Computed values

| compound | symmetry | case | method | remark | formation enthalpy [eV] |
|---|---|---|---|---|---|
| TiNi2CuAl2 | Amm2 | neutral B interstitial, 24-atom cell, from the pure elements | PET-OMAD-S (machine-learned potential) | - | 1.33 |
| Sb$_4$Te$_2$Se | C2/m | neutral antimony vacancy defect (VSb) (site 4 of 4), 42-atom cell, chemical potentials of the pure elements | r2SCAN+D4 | doubtful: it includes the strain energy of another functional's geometry | 1.39 |
| Ca$_3$Au$_4$Zn$_2$In$_2$ | P$\bar{3}$m1 | neutral gold-on-indium antisite (AuIn), 33-atom cell, chemical potentials of the pure elements | HSE06 | doubtful: it includes the strain energy of another functional's geometry | 0.42 |
| ordered Zr$_{0.5}$Ti$_{0.5}$IrCoZn | P$\bar{4}$m2 | neutral iridium vacancy defect (VIr), 32-atom cell, chemical potentials of the pure elements | PBEsol | - | 1.84 |